Computed values

* CsH5P2O8 (P-1), neutral O vacancy (site 8 of 8), 32-atom cell, from the pure elements: vdW-DF-cx (remark: doubtful: it includes the strain energy of another functional's geometry) energy of formation 3.25 eV
* hexagonal KLaO<sub>2</sub> (P6<sub>3</sub>/mmc, hexagonal), neutral missing O atom, pure-element reservoirs, 32-atom supercell: DFT-PBEsol energy of formation 6.48 eV
* orthorhombic Zn<sub>7</sub>S<sub>3</sub>Te<sub>4</sub> (Imm2, orthorhombic), neutral missing S atom (site 1 of 2), pure-element reservoirs, 28-atom supercell: WC (remark: doubtful: it includes the strain energy of another functional's geometry) energy of formation 3.69 eV
* AgZn7Ga4 (P-3m1), neutral Ga vacancy (site 2 of 2), 48-atom cell, from the pure elements: DFT-r2SCAN (remark: doubtful: the cell may not be fully relaxed) energy of formation 0.17 eV
* tetragonal Nb<sub>5</sub>Au<sub>2</sub> (I4/mmm, tetragonal), neutral missing Au atom, 35-atom supercell, Nb-rich conditions: MACE-MPA-0 (machine-learned potential) energy of formation 1.09 eV
* monoclinic RuCu<sub>2</sub>O<sub>5</sub> (C2/m, monoclinic), neutral missing Cu atom (5-fold site), pure-element reservoirs, 32-atom supercell: DFT-r2SCAN energy of formation 1.57 eV
* Sr4SbTe3 (Pm-3m), neutral Sr vacancy (next to 6 Te), 32-atom cell, from the pure elements: OFR2 energy of formation 5.95 eV
* cubic Na<sub>2</sub>WO<sub>4</sub>, neutral missing Na atom, pure-element reservoirs, 28-atom supercell: TPSS (remark: doubtful: it includes the strain energy of another functional's geometry) energy of formation 5.10 eV
* hexagonal Sc<sub>4</sub>GeC<sub>2</sub>Bi (P-6m2, hexagonal), neutral missing Ge atom, pure-element reservoirs, 32-atom supercell: DFT-PBEsol energy of formation 1.64 eV
* trigonal CsCdVCl<sub>6</sub> (P312, trigonal), neutral interstitial H, pure-element reservoirs, 27-atom supercell: DFT-PBEsol energy of formation 0.74 eV
* monoclinic Ta<sub>2</sub>W<sub>2</sub>S<sub>3</sub>Se<sub>5</sub> (Pm, monoclinic), neutral Se self-interstitial, pure-element reservoirs, 24-atom supercell: rVV10 (remark: doubtful: the cells may differ in a second way, such as a distortion that only some of them made, so their differences needn't come from the stated change) energy of formation 2.12 eV
* orthorhombic Rb<sub>2</sub>PdCl<sub>3</sub>I (Amm2, orthorhombic), neutral missing Cl atom (site 1 of 2), pure-element reservoirs, 28-atom supercell: DFT (LDA) (remark: doubtful: it includes the strain energy of another functional's geometry) energy of formation 2.91 eV
* LiSr2Fe2N3 (C2/c), neutral Sr vacancy, 32-atom cell, from the pure elements: DFT-r2SCAN energy of formation 3.30 eV
* tetragonal Zr<sub>3</sub>NbCu<sub>2</sub> (P4/mmm, tetragonal), neutral missing Cu atom, pure-element reservoirs, 24-atom supercell: PET-MAD-S 1.6 (machine-learned potential) energy of formation 1.27 eV
* orthorhombic Cd<sub>2</sub>Hg<sub>2</sub>STe<sub>3</sub> (Pmm2, orthorhombic), neutral interstitial Cu, pure-element reservoirs, 32-atom supercell: DFT-PBEsol energy of formation 1.35 eV
* monoclinic ordered Sn<sub>0.375</sub>Si<sub>0.625</sub> (Pm, monoclinic), neutral missing Si atom (site 2 of 5), 32-atom supercell, Sn-rich conditions: SevenNet-0 (machine-learned potential) energy of formation 0.93 eV
* trigonal Mn<sub>6</sub>BGe<sub>2</sub> (P31m, trigonal), neutral Mn-on-Ge antisite defect, pure-element reservoirs, 27-atom supercell: DFT-r2SCAN energy of formation 2.13 eV
* tetragonal ordered In<sub>0.5</sub>Al<sub>0.5</sub>P (P-4m2, tetragonal), neutral interstitial Ar, pure-element reservoirs, 32-atom supercell: PET-OMAD-S (machine-learned potential) energy of formation 4.28 eV
* rhombohedral Ta<sub>2</sub>RuNiSi<sub>2</sub> (R3m, rhombohedral), neutral missing Ru atom, pure-element reservoirs, 24-atom supercell: DFT-HSE06 (remark: doubtful: it includes the strain energy of another functional's geometry) energy of formation 3.30 eV
* rhombohedral GeSi<sub>5</sub> (R3, rhombohedral), neutral missing Ge atom (site 2 of 2), 48-atom supercell, Si-rich conditions: DFT-r2SCAN (remark: doubtful: it includes the strain energy of another functional's geometry) energy of formation 4.09 eV
* monoclinic InGa<sub>5</sub>AlSb<sub>7</sub> (Cm, monoclinic), neutral missing Sb atom (site 5 of 7), pure-element reservoirs, 42-atom supercell: BEEF-vdW (remark: doubtful: it includes the strain energy of another functional's geometry) energy of formation 0.91 eV
* triclinic Rh<sub>7</sub>In<sub>3</sub> (P-1, triclinic), neutral missing Rh atom (site 4 of 4), 30-atom supercell, In-rich conditions: DFT-PBEsol energy of formation 1.13 eV
* Pd3Pb2Se2 (R-3m), neutral Pb interstitial, 28-atom cell, from the pure elements: MS-B86bl (remark: doubtful: it includes the strain energy of another functional's geometry) energy of formation 2.00 eV
* tetragonal SrRh<sub>2</sub>SiAs (I4mm, tetragonal), neutral interstitial H, pure-element reservoirs, 25-atom supercell: r2SCAN+SOC (remark: doubtful: it includes the strain energy of another functional's geometry) energy of formation 0.54 eV